Calculations on a Ga atom (bonded to 5 O; 3.95 Å from the defect) at an O vacancy (charge 0; the missing O was bonded to 1 In, 1 Ga and 2 Zn; nearest metals Zn at 1.7 Å, Ga at 1.8 Å, Zn at 2.3 Å, In at 2.4 Å and Zn at 2.9 Å) in a-InGaZnO$_{4}$ model prepared by cooling at 3 K/ps with r²SCAN (remark: such values missed their lab check; a learned potential made the glass) yield a ⁷¹Ga quadrupole coupling C_Q (eQV_zz/h) of -13.4 MHz and an EFG asymmetry parameter η of 0.38.